Crystal & Symmetry & Case & Theory & on-site IFC of Cr (isotropic) [eV/Å²] \\
\hline
magnesium oxide (MgO) & Fm$\bar{3}$m, cubic & Cr-on-Mg substitution ($\mathrm{Cr_{Mg}}$), charge state +1, 3 unpaired electrons & DFT-r2SCAN & 22.7 \\